Formula; Symmetry; Theory; Lattice constant a [Å]; Lattice constant b [Å]; Lattice constant c [Å]
FePtPdNi; Amm2, orthorhombic; r2SCAN; 3.692; 7.708; 7.546